Calculated properties

Calculations on orthorhombic Mn₂ScGeC (No. 63) with r2SCAN yield a number of 4p electrons per germanium atom in filled states of 3.2, a centre of gravity of the occupied Ge 4p states with respect to the Fermi energy of -3.47 eV, a number of 2p electrons per carbon atom in filled states of 3.4 and a centre of gravity of the occupied C 2p states with respect to the Fermi energy of -3.26 eV. With r2SCAN+rVV10, we obtain for Cu6TiNbTe8 (P-4m2) a number of 5s electrons per tellurium atom in filled states of 1.8, a centre of gravity of the occupied Te 5s states with respect to the Fermi energy of -11.08 eV, a number of 5p electrons per tellurium atom in filled states of 4.5 and a centre of gravity of the occupied Te 5p states with respect to the Fermi energy of -2.65 eV. Calculations on tetragonal SnNa₃RbO₄ (No. 88) with r2SCAN yield a number of 2p electrons per oxygen atom in filled states of 5.2 and an occupied O 2p band center relative to the valence band maximum of -0.79 eV. Calculations on monoclinic GaAu₂Mg₃Ca₂ (No. 8) with r2SCAN yield a number of 5d electrons per gold atom in filled states of 9.8, a centre of gravity of the occupied Au 5d states with respect to the Fermi energy of -5.18 eV, a number of 4s electrons per gallium atom in filled states of 1.6, a centre of gravity of the occupied Ga 4s states with respect to the Fermi energy of -6.04 eV, a number of 4p electrons per gallium atom in filled states of 3.2 and a centre of gravity of the occupied Ga 4p states with respect to the Fermi energy of -2.29 eV. Calculations on BaCaLaBiO6 (P-1) with r2SCAN yield a number of 6s electrons per bismuth atom in filled states of 1.0, an occupied Bi 6s band center relative to the valence band maximum of -7.93 eV, a number of 6p electrons per bismuth atom in filled states of 1.1, an occupied Bi 6p band center relative to the valence band maximum of -3.32 eV, a number of 2p electrons per oxygen atom in filled states of 5.0 and an occupied O 2p band center relative to the valence band maximum of -1.29 eV. With r2SCAN, we obtain for orthorhombic Cu₃La₂Si₃ (No. 38) a number of 3p electrons per silicon atom in filled states of 3.2 and a centre of gravity of the occupied Si 3p states with respect to the Fermi energy of -2.82 eV. Calculations on triclinic C₁₅H₁₂F₂O₂ (No. 2) with r2SCAN+rVV10 yield a number of 2p electrons per carbon atom in filled states of 2.7, an occupied C 2p band center relative to the valence band maximum of -4.76 eV, a number of 1s electrons per hydrogen atom in filled states of 0.7, an occupied H 1s band center relative to the valence band maximum of -5.33 eV, a number of 2p electrons per oxygen atom in filled states of 4.4 and an occupied O 2p band center relative to the valence band maximum of -3.65 eV. Calculations on cubic Sn₁₂InPd₄ (No. 204) with r2SCAN yield a number of 4d electrons per palladium atom in filled states of 9.3, a centre of gravity of the occupied Pd 4d states with respect to the Fermi energy of -3.61 eV, a number of 5s electrons per indium atom in filled states of 1.7, a centre of gravity of the occupied In 5s states with respect to the Fermi energy of -3.80 eV, a number of 5p electrons per indium atom in filled states of 1.3 and a centre of gravity of the occupied In 5p states with respect to the Fermi energy of -3.93 eV. Calculations on hexagonal SrCa₄P₃O₁₂F (No. 173) with r2SCAN yield a number of 3p electrons per phosphorus atom in filled states of 1.0, an occupied P 3p band center relative to the valence band maximum of -4.61 eV, a number of 2p electrons per oxygen atom in filled states of 5.1, an occupied O 2p band center relative to the valence band maximum of -2.29 eV, a number of 2p electrons per fluorine atom in filled states of 5.8 and an occupied F 2p band center relative to the valence band maximum of -2.62 eV. With r2SCAN, we obtain for Gd2Mn3Sb4S12 (P-1) a number of 5d electrons per gadolinium atom in filled states of 1.8, a number of 4f electrons per gadolinium atom in filled states of 7.1, an occupied Gd 4f band center relative to the valence band maximum of -5.26 eV, a number of 3d electrons per manganese atom in filled states of 5.3, an occupied Mn 3d band center relative to the valence band maximum of -2.85 eV and a number of 5s electrons per antimony atom in filled states of 1.9. Calculations on monoclinic InBeRbF₆ (No. 11) with r2SCAN yield a number of 4p electrons per rubidium atom in filled states of 5.9, an occupied Rb 4p band center relative to the valence band maximum of -6.18 eV, a number of 5s electrons per indium atom in filled states of 0.4, an occupied In 5s band center relative to the valence band maximum of -4.39 eV, a number of 5p electrons per indium atom in filled states of 0.6 and an occupied In 5p band center relative to the valence band maximum of -2.80 eV. With r2SCAN+rVV10, we obtain for trigonal Cr₂Se₃S (No. 156) a number of 3d electrons per chromium atom in filled states of 5.0, an occupied Cr 3d band center relative to the valence band maximum of -2.14 eV, a number of 4p electrons per selenium atom in filled states of 4.3, an occupied Se 4p band center relative to the valence band maximum of -2.90 eV, a number of 3p electrons per sulfur atom in filled states of 4.4 and an occupied S 3p band center relative to the valence band maximum of -3.14 eV. Calculations on orthorhombic AlTiZr (No. 63) with r2SCAN yield a number of 4d electrons per zirconium atom in filled states of 3.2, a centre of gravity of the occupied Zr 4d states with respect to the Fermi energy of -1.68 eV, a number of 3d electrons per titanium atom in filled states of 2.9, a centre of gravity of the occupied Ti 3d states with respect to the Fermi energy of -1.19 eV, a number of 3p electrons per aluminum atom in filled states of 2.4 and a centre of gravity of the occupied Al 3p states with respect to the Fermi energy of -2.27 eV. Calculations on monoclinic PaInNa₂Te₄ (No. 10) with r2SCAN+rVV10 yield a number of 5s electrons per indium atom in filled states of 1.5, a centre of gravity of the occupied In 5s states with respect to the Fermi energy of -4.24 eV, a number of 5p electrons per indium atom in filled states of 1.5, a number of 6d electrons per protactinium atom in filled states of 2.7, a number of 5f electrons per protactinium atom in filled states of 1.8 and a centre of gravity of the occupied Pa 5f states with respect to the Fermi energy of -1.15 eV. With r2SCAN, we obtain for orthorhombic MgBaSi (No. 62) a number of 5p electrons per barium atom in filled states of 6.0, an occupied Ba 5p band center relative to the valence band maximum of -13.80 eV, a number of 3p electrons per silicon atom in filled states of 4.4 and an occupied Si 3p band center relative to the valence band maximum of -1.53 eV. Calculations on orthorhombic SnZn₅Sc₆ (No. 65) with r2SCAN yield a number of 3d electrons per scandium atom in filled states of 2.1, a centre of gravity of the occupied Sc 3d states with respect to the Fermi energy of -1.63 eV, a number of 3d electrons per zinc atom in filled states of 9.9, a centre of gravity of the occupied Zn 3d states with respect to the Fermi energy of -7.29 eV, a number of 5s electrons per tin atom in filled states of 1.4 and a centre of gravity of the occupied Sn 5s states with respect to the Fermi energy of -8.06 eV. Calculations on hexagonal Ba₅Sb₃ (No. 193) with r2SCAN+rVV10 yield a number of 5p electrons per barium atom in filled states of 6.0, an occupied Ba 5p band center relative to the valence band maximum of -14.20 eV, a number of 5s electrons per antimony atom in filled states of 1.8, an occupied Sb 5s band center relative to the valence band maximum of -8.49 eV, a number of 5p electrons per antimony atom in filled states of 4.9 and an occupied Sb 5p band center relative to the valence band maximum of -1.71 eV. With r2SCAN+rVV10, we obtain for RbBaAsI6 (P312) a number of 4p electrons per rubidium atom in filled states of 6.0, an occupied Rb 4p band center relative to the valence band maximum of -9.85 eV, a number of 5p electrons per barium atom in filled states of 6.0, an occupied Ba 5p band center relative to the valence band maximum of -11.97 eV, a number of 4s electrons per arsenic atom in filled states of 2.0 and an occupied As 4s band center relative to the valence band maximum of -9.73 eV. With r2SCAN, we obtain for orthorhombic PtTi₃C (No. 74) a number of 3d electrons per titanium atom in filled states of 2.8, a centre of gravity of the occupied Ti 3d states with respect to the Fermi energy of -2.39 eV, a number of 5d electrons per platinum atom in filled states of 8.8, a centre of gravity of the occupied Pt 5d states with respect to the Fermi energy of -4.07 eV, a number of 2p electrons per carbon atom in filled states of 3.5 and a centre of gravity of the occupied C 2p states with respect to the Fermi energy of -3.61 eV. Calculations on rhombohedral SnSc₃K₃Se₈ (No. 166) with r2SCAN+rVV10 yield a number of 4p electrons per selenium atom in filled states of 4.8 and an occupied Se 4p band center relative to the valence band maximum of -1.91 eV. Calculations on tetragonal Al₄AgLa₂Ge₃ (No. 115) with r2SCAN yield a number of 5d electrons per lanthanum atom in filled states of 2.3, a centre of gravity of the occupied La 5d states with respect to the Fermi energy of -2.53 eV, a number of 4f electrons per lanthanum atom in filled states of 0.2, a centre of gravity of the occupied La 4f states with respect to the Fermi energy of -1.56 eV, a number of 4d electrons per silver atom in filled states of 9.7 and a centre of gravity of the occupied Ag 4d states with respect to the Fermi energy of -5.91 eV. With r2SCAN, we obtain for Lu3Y13O24 (P1) a number of 2p electrons per oxygen atom in filled states of 4.9 and an occupied O 2p band center relative to the valence band maximum of -1.54 eV. With r2SCAN+rVV10, we obtain for C13H8N2OTe (C2) a number of 2p electrons per nitrogen atom in filled states of 3.8, an occupied N 2p band center relative to the valence band maximum of -3.37 eV, a number of 5s electrons per tellurium atom in filled states of 1.7, an occupied Te 5s band center relative to the valence band maximum of -9.36 eV, a number of 5p electrons per tellurium atom in filled states of 3.0 and an occupied Te 5p band center relative to the valence band maximum of -2.46 eV. Calculations on tetragonal CuPtZrSi₂ (No. 119) with r2SCAN yield a number of 3p electrons per silicon atom in filled states of 3.1 and a centre of gravity of the occupied Si 3p states with respect to the Fermi energy of -4.65 eV. With r2SCAN, we obtain for hexagonal GaInZn₂O₅ (No. 194) a number of 3d electrons per zinc atom in filled states of 9.9, an occupied Zn 3d band center relative to the valence band maximum of -4.07 eV, a number of 5s electrons per indium atom in filled states of 0.6, an occupied In 5s band center relative to the valence band maximum of -4.69 eV, a number of 5p electrons per indium atom in filled states of 0.7 and an occupied In 5p band center relative to the valence band maximum of -3.08 eV. Calculations on Ta4MnNi (I422) with r2SCAN yield a number of 5d electrons per tantalum atom in filled states of 4.0, a centre of gravity of the occupied Ta 5d states with respect to the Fermi energy of -2.12 eV, a number of 3d electrons per manganese atom in filled states of 5.8, a centre of gravity of the occupied Mn 3d states with respect to the Fermi energy of -2.31 eV, a number of 3d electrons per nickel atom in filled states of 8.7 and a centre of gravity of the occupied Ni 3d states with respect to the Fermi energy of -2.81 eV. With r2SCAN, we obtain for monoclinic Al₃W₄Hf₂C₃ (No. 15) a number of 5d electrons per hafnium atom in filled states of 3.0, a centre of gravity of the occupied Hf 5d states with respect to the Fermi energy of -3.16 eV, a number of 5d electrons per tungsten atom in filled states of 4.9, a centre of gravity of the occupied W 5d states with respect to the Fermi energy of -3.71 eV, a number of 3p electrons per aluminum atom in filled states of 2.3 and a centre of gravity of the occupied Al 3p states with respect to the Fermi energy of -3.81 eV. Calculations on monoclinic SnGa₂Ca₈ (No. 12) with r2SCAN yield a number of 4s electrons per gallium atom in filled states of 1.6, a centre of gravity of the occupied Ga 4s states with respect to the Fermi energy of -6.03 eV, a number of 4p electrons per gallium atom in filled states of 3.9, a centre of gravity of the occupied Ga 4p states with respect to the Fermi energy of -1.36 eV, a number of 5s electrons per tin atom in filled states of 1.7 and a centre of gravity of the occupied Sn 5s states with respect to the Fermi energy of -7.43 eV. With r2SCAN+U, we obtain for trigonal CaMnP₂O₈ (No. 147) a number of 3d electrons per manganese atom in filled states of 4.7, an occupied Mn 3d band center relative to the valence band maximum of -4.43 eV, a number of 3p electrons per phosphorus atom in filled states of 1.0, an occupied P 3p band center relative to the valence band maximum of -5.17 eV, a number of 2p electrons per oxygen atom in filled states of 5.0 and an occupied O 2p band center relative to the valence band maximum of -2.97 eV. With r2SCAN+rVV10, we obtain for rhombohedral BiY₂Se (No. 166) a number of 4d electrons per yttrium atom in filled states of 2.1, a number of 6s electrons per bismuth atom in filled states of 1.6, a centre of gravity of the occupied Bi 6s states with respect to the Fermi energy of -11.39 eV, a number of 6p electrons per bismuth atom in filled states of 3.8, a centre of gravity of the occupied Bi 6p states with respect to the Fermi energy of -2.79 eV and a number of 4p electrons per selenium atom in filled states of 4.6. Calculations on orthorhombic CuLa₂Si (No. 38) with r2SCAN yield a number of 5d electrons per lanthanum atom in filled states of 2.2, a centre of gravity of the occupied La 5d states with respect to the Fermi energy of -1.66 eV, a number of 4f electrons per lanthanum atom in filled states of 0.1, a centre of gravity of the occupied La 4f states with respect to the Fermi energy of -1.30 eV, a number of 3d electrons per copper atom in filled states of 9.7 and a centre of gravity of the occupied Cu 3d states with respect to the Fermi energy of -3.25 eV. With r2SCAN, we obtain for monoclinic BeCaSi₂O₆ (No. 15) a number of 3p electrons per silicon atom in filled states of 0.9, an occupied Si 3p band center relative to the valence band maximum of -4.31 eV, a number of 2p electrons per oxygen atom in filled states of 5.2 and an occupied O 2p band center relative to the valence band maximum of -2.48 eV.